Computed values

compound, symmetry, system, functional, workfunction [eV], experimental value
3C-silver, -, "(001) surface, 12.4 Å slab", BLYP, 3.82, "work function = 4.64 eV (fcc, single crystal, (001) face)"
Nb2TaN3, "Amm2, No. 38", "(010) surface, 5.9 Å slab", rev-vdW-DF2, 4.46, -
RuGeO4, Cmmm, "(010) surface, 12.7 Å film", PBEsol, 6.24, -
W3Mo2, C2/m, "(100) surface, 6.5 Å film", PBEsol, 4.45, -
WNbS4, -, 2D slab, PBE, 5.86, -
ZrTiN2, P-6m2, "(11-20) surface, 7.7 Å film", LDA, 3.82, -
WGeSi, I4mm, "(110) surface, 13.8 Å film", PBEsol, 4.43, -
titanium diantimonide (TiSb2), "I4/mcm, No. 140", "(101) surface, 6.6 Å slab", PBE, 4.35, -